CoPt5Ni4 (P4/mmm)
functional: SevenNet-0 (machine-learned potential)
mean atomic volume: 13.4 Å3/atom

TiV3C2Ge2 (P3m1), neutral vanadium vacancy (Vac_{V}) (site 3 of 3), vs. pure elements, 32 atoms/cell
functional: optB88-vdW
remark: doubtful: it includes the strain energy of another functional's geometry
defect formation enthalpy ΔH_f: 2.92 eV

SrCa2Zn2, film, in (100) orientation,, slab thickness of about 9 Å, surface indexed in the ordered cell
functional: DFT-HSE06
calculated E_gap: 0.00 eV

Fe2CoNi3 (Cmmm), (010)-oriented surface, 10.4 Å thin film
functional: WC
E_vac − E_F: 4.36 eV

PdPt3Si8 (C2/m)
functional: DFT-PBEsol
mean atomic volume: 15.7 Å3/atom

NiBiSe (P2_13), (001)-oriented surface, 6.1 Å thin film
functional: DFT-HSE06
VBM depth below vacuum: 4.84 eV

KCrSeTe (R3m), neutral tellurium vacancy (VTe), supercell of 28 atoms
functional: DFT-r2SCAN
average outward displacement of the defect's nearest neighbors: 0.137 Å
maximum host-atom displacement Δr_max: 0.139 Å

La2FeAlO6 (R-3), neutral lanthanum-on-iron antisite (LaFe), supercell of 40 atoms
functional: DD-r2SCANH
remark: not the ground state
calculated largest eigenvalue gap in the neighborhood of the Fermi level: 3.821 eV
calculated energy of the lowest unoccupied state relative to the highest occupied state: 3.821 eV
total spin moment per cell: 15 Bohr magnetons
maximum atom-resolved spin moment: 4.157 Bohr magnetons